First-principles data

Formula & Symmetry & Case & Functional & Remark & Result \\
\hline
bare TiN(100) & - & surface Ti atom (bonded to 5 N, and to C of the adsorbate; 0.1 Å below the adsorbate-free surface's top heavy atom) beside reacted SiMe3Cl (split into C3H9Si (on N and Ti) and Cl (on Ti)), coverage 0.86 per nm² & PBEsol ΔSCF on r2SCAN+rVV10 geometries & its lab check passed, but had no case like this; its calibration, in a metal, may not carry over; other products may be lower & BE(Ti 2p3/2) relative to the Fermi edge with single-line experimental calibration 454.72 eV \\
bare α-quartz SiO2(0001), closed by siloxane bridges & - & recoil ejection of O from the surface, kick 25° from the outward normal at a random open azimuth to the O atom, which has 2 O-Si bonds to the surface and is outermost, 1.44 nm² cell at 0 K & r2SCAN+rVV10 on r2SCAN geometries & not checked against measurements & frozen-geometry removal energy E_rem of neutral O 9.10 eV \\
C2H6* decomposition to C2H5* + H* on the Si termination of C49-TiSi2(021) in the a < c < b cell setting & - & - & r2SCAN+rVV10//rev-vdW-DF2 & the same calculation in rev-vdW-DF2 missed its lab check & activation energy (E_a) relative to the adsorbed reactant state 1.45 eV; transition-state energy relative to the gas-phase reactant 1.25 eV \\
F-doped amorphous Ga-Zn-O (one F_O, Ga:Zn = 1:1) & - & charge -1, as a fluoride ion, with two electrons trapped near it, with F bonded to Ga at 1.85 Å, Zn at 2.20 Å & r²SCAN & a learned potential made the glass & highest harmonic wavenumber of the defect with the host atoms frozen 449 1/cm; Bader charge of that F -0.80 e \\
[As(OH)2(H2O)]+ in aqueous media & - & trigonal-pyramidal geometry, singlet state & ωB97M-V/SMD//B3LYP-D4 with no outer waters & - & As-OH bond order (Wiberg) 0.92; Wiberg bond index (WBI) of the As–water bond 0.43 \\
bare In0.5Ga0.5As(110) & - & - & HSE06//r2SCAN+rVV10 & the alloy is an ordered stand-in; a thin slab's edges, which may be those of its other face & valence band maximum relative to vacuum -5.28 eV; conduction band minimum relative to the vacuum level -3.84 eV \\
amorphous Si3N4 with surface densities of 4.3 NH2 and 4.3 NH per nm² & - & reaction N-H* + Ru(EtCp)2 → N-Ru(EtCp)* + EtCpH (Ru(EtCp)2 = bis(ethylcyclopentadienyl)ruthenium) at a full inhibitor layer of 2,2,6,6-tetramethyl-3,5-heptanedione (enol) (bound by Hthd + NH2* → C11H19O2* + NH3; 1.7 per nm²), less one molecule per cell,, surface cell area 1.16 nm² & r2SCAN+rVV10 & not checked against measurements; its edge-sharing tetrahedra may be unusually reactive; one patch of a glass that a learned potential made; the reference layer relaxed to a lower form; the slab has a lower form & transition-state energy relative to the separated reactants 1.54 eV; transition-state energy difference between the inhibited and uninhibited surfaces (inhibited − uninhibited, each at its best site) -0.07 eV; reaction energy from the separated reactants to the adsorbed products 0.86 eV; reaction energy including product desorption, relative to the separated reactants 2.59 eV \\
gas-phase dissociation BH2Et → BHEt + H & - & - & r2SCAN-D4//ωB97X-D3(BJ) & not checked against measurements & bond dissociation energy D_0 4.22 eV \\
the gas-phase reaction ReCl → Re + Cl & - & - & a collision-limit estimate on ωB97M-V//PBE0-D3(BJ) & not checked against measurements; a ground state's spin is unsure & log10 of an upper bound on the high-pressure rate constant in s⁻¹ at 200 °C -18.8; log10 of an upper bound on the high-pressure rate constant in s⁻¹ at 300 °C -13.0; log10 of an upper bound on the high-pressure rate constant in s⁻¹ at 400 °C -8.9 \\
B2 IrAl & Pm-3m & r2SCAN structure & LAK + Boltzmann transport with a constant mean free path & not checked against measurements & transverse orbital magnetoresistance Δρ/ρ at Bλ = 100 T nm (averaged over three axes) 1.5 %; transverse orbital magnetoresistance Δρ/ρ at Bλ = 1000 T nm (averaged over three axes) 47 %; orbital Δρ_∥/ρ_0 averaged over three axes at Bℓ = 100 T·nm 0.17 %; orbital Δρ_∥/ρ_0 averaged over three axes at Bℓ = 1000 T·nm 2.7 % \\
fourth transition state in the aqueous cleavage of the Si-N bond of Si(NH2)2F-NHSiH3 (a cluster model of silicon nitride) by H3PO4 with H3O⁺ & - & 3 further explicit waters, etchant at 1 mol/L, its parts already together, associative path; at this point: H transfer & ωB97M-V/SMD//B3LYP-D4 & - & Wiberg bond order (WBO) of the silicon–nitrogen bond to the leaving group 0.61; net atomic charge of the silicon centre from intrinsic atomic orbitals 1.80 e; leaving N atom charge (IAO) -1.10 e \\
Rb4Au7Sn2 & R-3m & r2SCAN-optimized geometry & LAK + Boltzmann transport with a constant mean free path & the same calculation in r2SCAN missed its lab check & apparent Hall density at T = 295 K based on the magnitude of the average R_H 0.459 ×10²² cm⁻³; μ_Hall/ℓ (T = 295 K, MFP ℓ in nm) 2.96 cm² V⁻¹ s⁻¹ \\
the reaction RhCl(PF3)2* + Al* → Rh(PF3)2* + AlCl* on Rh(211) & - & - & harmonic transition-state theory on RPBE//rev-vdW-DF2 & the barrier may be far too high, as the path may not begin at the reactant's lowest pose; only an estimate, as no saddle converged & log10 k_b (s⁻¹ per site, unit coverages) at 300 °C 0.0 \\
gas-phase negative ion formation via e⁻ + SnH3Br → SnH2Br⁻ + H & - & - & CCSD(T)//ωB97X-D3(BJ) & not checked against measurements & 0 K thermochemical threshold energy 0.51 eV \\
rearranged, initially bare monoclinic HfO2(001) surface at an adsorbed HCl coverage of 5.7 nm⁻² & - & removal of one surface atom as H2O(g), 1.05 nm² supercell & r2SCAN+rVV10 & not checked against measurements; a rebuilt layer, which a real surface needn't reach; an upper bound & removal energy at the easiest site found, with any ligands taken from the surface 1.65 eV \\
a free-standing (101) film of 5 cation layers cut from polar orthorhombic (Pca21) ZrO2 & - & polar axis c, bare, faces named by its polarization as cut & r2SCAN+rVV10 & this method missed its lab check; the film left that phase as it relaxed, and what it became depends on the search & (d_1,2 − d_bulk)/d_bulk for cation planes numbered from the +P face -18.2 %; (d_2,3 − d_bulk)/d_bulk for cation planes numbered from the +P face 12.2 %; (d_3,4 − d_bulk)/d_bulk for cation planes numbered from the +P face 11.9 %; (d_4,5 − d_bulk)/d_bulk for cation planes numbered from the +P face -18.0 % \\